formula  space group  case  theory  E_rel (reference: P3m1 ordering, 38% unlike pairs) [meV/atom]
GaAlP2  P3m1  P3m1 atomic arrangement with 50% mixed pairs  GFN1-xTB (tight binding)  -8.198
MgZnO2  P3m1  P3m1 atomic arrangement with 50% mixed pairs  GGA-PBE  -2.053